Simulation summary

the reaction CH2N* → CH2* + N* on Pt(111); RPBE//rev-vdW-DF2; E$_{a}$ from the adsorbed reactant: 1.71 eV
rutile (TiO$_{2}$), Al atom occupying a Ti lattice site ($\mathrm{Al_{Ti}}$), net spin 2 μB at charge +1 and 1 μB at charge 0; HISS (remark: depends on the cell's size; such values missed their lab check); ħΩ (charge +1, +1/0 configuration coordinate): 35 meV; Franck–Condon shift d$_{FC}$ in charge state 0, from the geometry of charge state +1: 1.64 eV; dimensionless Huang–Rhys coupling constant S for the defect relaxing in charge state 0 from its charge +1 geometry: 39; ħΩ (charge 0, +1/0 configuration coordinate): 38 meV; emission FWHM at 0 K for electron capture in charge state +1: 0.60 eV
diffusion of the pair of substitutional W and a vacancy on Ni sites along the Σ3 (112)[1-10] symmetric tilt grain boundary in CsCl-type NiAl; DFT (PBEsol) (remark: not checked against measurements; a lower path may exist); activation energy for migration along [1$\bar{1}$0]: 2.69 eV
diffusion of the Ru self-interstitial along the coincidence interface of RuAl(110) with Ti-terminated TiN(111), matched at 13:21 surface cells, rotated by 11.3°, TiN strained by 1.7% and -1.2%; DFT (PBEsol) (remark: the same calculation in r2SCAN missed its lab check; an idealized interface); segregation energy referenced to the identical defect in bulk RuAl (negative values favor segregation): -2.03 eV
bare θ-TaN(0001), ending in Ta, ordered monolayer of the thiol C6H6S (R-SH → RS* + ½ H2, R = phenyl), 3.84 molecules per nm², 2 per cell; BEEF-vdW on rev-vdW-DF2 geometries (remark: not checked against measurements; the uncoated surface has a lower, rebuilt form; a ring has leant over, and binds through its carbons); reaction energy per molecule relative to the uncoated surface and gas-phase molecules (negative = favorable): -2.98 eV
Ge dangling bond bonded to two O atoms and one Ge atom near the interface between GeO$_{2}$ and Ge(001) in model 2, 1.1 Å into the amorphous GeO2 from interface 1, total charge 0, reaction: Ge• + HCl → Ge-Cl + H; r2SCAN meta-GGA (remark: one path at one site in one model; the released atom ends up bonded, not free; may include a change elsewhere in the stack; the start is hardly a minimum; only H's modes are counted, with one too many at the saddle; not checked against measurements); zero-point energy of the transition state minus that of the reactant state, with hydrogen: -0.031 eV; ZPE correction to the forward barrier (D): -0.022 eV; zero-point contribution to the barrier of the back reaction with hydrogen: -0.103 eV; zero-point vibrational energy correction to the reverse activation barrier, deuterium isotope: -0.073 eV; zero-point vibrational energy (ZPVE) correction to the energy of reaction, with H: 0.072 eV; zero-point energy contribution to ΔE of reaction, with deuterium: 0.051 eV
amorphous In-Zn oxide (In:Zn = 2:1), O atom (bonded to 2 In; to 2 In and 1 Zn without the defect; 1.55 Å from the defect) at an O vacancy holding two H (charge +2; as one H on metal and a hydroxyl; the missing O was bonded to 2 In and 2 Zn; nearest metals Zn at 2.2 Å, In at 2.2 Å, Zn at 2.3 Å, In at 2.6 Å and In at 2.9 Å); r2SCAN meta-GGA (remark: such values missed their lab check; a learned potential made the glass; includes a lasting rearrangement of the glass); C_Q(¹⁷O): 4.47 MHz; asymmetry η$_{Q}$ of the quadrupole coupling tensor: 0.26
Pb adatom on Rh(110); transition-state theory on PBEsol (remark: the same calculation in r2SCAN+rVV10 missed its lab check on barriers); hop frequency per pathway in the easiest direction at 25 °C: 620000 s⁻¹; hop frequency per pathway in the easiest direction at 100 °C: 1.1e+07 s⁻¹; hop frequency per pathway in the easiest direction at 250 °C: 3e+08 s⁻¹; hop frequency per pathway in the easiest direction at 400 °C: 1.9e+09 s⁻¹
Zr in place of Hf at the 180° domain wall on (010) in polar orthorhombic (Pca21) Hf0.5Zr0.5O2, with the tetragonal pattern kept and the polar layers in register, cations ordered in planes that alternate along c, at -2% biaxial strain across the polar axis, charge 0, defect at (0, 0, 0) of the non-polar parent's cell, one defect per 53 Å² of wall; LDA on r²SCAN+rVV10 geometries (remark: not checked against measurements); magnitude of the energy change of the defect from one domain to the other: 0.001 eV
SiClCH2CHCH2(ads) → SiCH2CHCH2(ads) + Cl(ads) on NiSi(010) (Ni/Si termination, b < a < c); RPBE//rev-vdW-DF2 (remark: not checked against measurements); ΔE$_{rxn}$ (species adsorbed separately): 0.15 eV
amorphous gallium zinc oxide with an atomic Ga:Zn ratio of 5:1, O atom (bonded to 2 Ga and 1 Zn; 2.92 Å from the defect) at interstitial H (charge -1; as a hydroxyl; nearest metals Zn at 2.5 Å, Ga at 2.5 Å, Ga at 2.5 Å, Ga at 2.6 Å and Ga at 2.8 Å); r2SCAN meta-GGA (remark: not checked against measurements; a learned potential made the glass; metals trap two of the electrons; includes a lasting rearrangement of the glass; without the cell's charged background, about 0.2 eV higher per unit of positive charge; with the core hole its sign may differ); initial-state O 1s core-level shift (CLS) from the mean O binding energy in the defect-free film: -0.53 eV; initial-state O 1s core-level shift (CLS) from the same atom's binding energy in the pristine structure: -0.36 eV
Ru (space group No. 194), ordered alloy with niobium at a site fraction x = 1/16 on the ruthenium sublattice, neutral Ru15Nb cell of symmetry P-6m2, in tension along [0001], other stresses relaxed; r2SCAN meta-GGA (remark: not checked against measurements; earlier instabilities weren't tested; the pure host has one before its peak); theoretical tensile strength, taken at the first true-stress peak: 39.4 GPa; engineering strain corresponding to the ideal tensile strength: 11.1 %; relative change in ideal tensile strength (ITS) compared with the undoped material: -13.3 %
gaseous La(NMe2)3⁺, doublet, cation of: tris(dimethylamido)lanthanum; ωB97X-D3(BJ); shortest central atom–ligand distance d(La–N): 2.223 Å; longest centre–ligand distance r$_{max}$(La–N): 2.596 Å; smallest N–La–N valence angle: 95 deg; largest angle subtended at La by two N atoms: 116 deg
GaP:S (F-43m, N_S = 3.9×10²⁰ cm⁻³, 1.56% of P sites), periodic array of neutral dopants, at the undoped r2SCAN lattice, no spin-orbit coupling; r2SCAN meta-GGA (remark: not checked against measurements); change in VBM energy due to doping, with the host atom cores as reference: -0.031 eV; VBM spectral weight: 98 %; sulfur character of the valence band edge: 0.5 %; conduction-band shift ΔE$_{c}$ relative to the undoped crystal, aligned at the host cores: -0.038 eV; Bloch spectral weight of the CB edge: 91 %; projection of the CBM state onto S: 2.7 %
hydroxylated α-cristobalite SiO$_{2}$(101) (single silanols, 4.9 OH/nm²), band of the bend of CH bonded to two C and O (mixed with the umbrella of CH3 bonded to C; 3 modes per cell) at the reacting site after the step O-SiMe3* + [AlMe2(OiPr)]2 → O-Al2Me3(OiPr)2* + SiMe4 (earlier: SiMe3(NMe2) binds at O-H and loses NMe2 as HNMe2), 1.6 nm² cell; r²SCAN+rVV10 (remark: the product may have lower forms); relative contribution of the named vibration to the band: 68 %
B diffusion along the coincidence interface of Ru(0001) with Si-terminated 3C-SiC(111), matched at 4:3 surface cells, rotated by 30°, SiC strained by 1.4% and 1.4%; r2SCAN meta-GGA (remark: this method missed its lab check; an idealized interface); E$_{seg}$ relative to the most stable bulk Ru site (negative = bound): -1.45 eV
Mo$_{3}$Si (space group No. 223), Mn impurity, rich limits set by the pure elements or spontaneous vacancies, ignoring other compounds; RPBE on r²SCAN geometries (remark: not checked against measurements); activation energy for interstitial diffusion at equilibrium under Mo-rich conditions, referenced to the most stable site: 5.54 eV; activation energy for interstitial diffusion at equilibrium under Si-rich conditions, referenced to the most stable site: 5.65 eV
the reaction Al(CH3)ClF* → Al(CH3)F* + Cl* on Al/Ru-terminated RuAl(110); RPBE//rev-vdW-DF2 (remark: this method puts whole depositions too far uphill); ΔE$_{rxn}$ (species adsorbed separately): 0.13 eV
initially bare Si(111), with adatoms and rest atoms (2×2), after adsorbing 5.2 Cl per nm², reaction Cl(g) → Cl(surface), 1.53 nm² cell; rev-vdW-DF2//r²SCAN+rVV10 (remark: r2SCAN+rVV10 missed its lab check on metals; a rebuilt layer, which a real surface needn't reach); coverage-averaged reaction energy, 0 → this coverage: -3.95 eV
SiHCl$_{3}$(ads) on Si-terminated t-WSi$_{2}$(112) with preadsorbed Si (14.5 nm⁻²), 1.24 nm² cell; rev-vdW-DF2 (remark: an adsorbed state may be short-lived; the search may have missed a lower arrangement of the layer); sum of net atomic Bader charges over the adsorbate: -0.05 e; adsorbate-induced work function change: -0.07 eV; upper end of the adsorbate's harmonic vibrational spectrum: 2240 1/cm
pristine iridium (111) substrate, C atom (bonded to 2 H, N and C; one of 4 alike) of intact adsorbed Hf(NEtMe)4, coverage 0.63 per nm²; PBEsol ΔSCF on r²SCAN+rVV10 geometries (remark: not checked against measurements; a charge-transfer final state, so the main line may lie higher); core-level C 1s binding-energy shift (relative to C bonded to 2 H, N and C in gaseous Hf(NEtMe)4, after adding the adsorbate-free surface's work function): 0.34 eV
H-terminated diamond(100)-(2×1) with one H per dimer atom, etch step (*C)2(*CH)CH + H(g) → (*C)2CH2 + *CH• (H• breaking the C-C dimer bond), 1.01 nm² cell; ωB97M-V//r²SCAN+rVV10 with a CCSD(T) cluster correction (remark: this method missed its lab check on barriers; its electronic state is in doubt; semilocal DFT tends to lower or remove radicals' barriers); energy barrier from the adsorbed state: 1.68 eV; largest cumulative energy rise between any state and a later one on the reaction pathway: 1.70 eV
pristine Mo(110) slab, band of the in-plane vibration of H bonded to three Mo (mixed with the up-and-down vibration of H bonded to three Mo; the higher in wavenumber of 2 such; one mode per cell) at the reacting site before the step F* + H* → HF (earlier: HF dissociates at a bond to H), 1.1 nm² cell; DFT (PBEsol) (remark: not checked against measurements); IR intensity per cell with the field normal to the surface: 0.6 km/mol
zinc-blende GaAs (space group F-43m), Ir on Ga's site, charge +1, 1 unpaired electron, no free-carrier scattering, 1e20 defects/cm³; PBEsol (partly with r²SCAN force constants) + T-matrix and Boltzmann transport (remark: the same calculation in r2SCAN missed its lab check on dopants that give free carriers; the defect's scattering is probably a little low; leaves out scattering by the defect's spin or reorientation; rough, as its electronic state depends on the k-points); κ$_{ph}$ at T = 200 K: 19.5 W m⁻¹ K⁻¹; κ$_{ph}$ at T = 400 K: 12.0 W m⁻¹ K⁻¹; κ$_{ph}$ at T = 600 K: 8.72 W m⁻¹ K⁻¹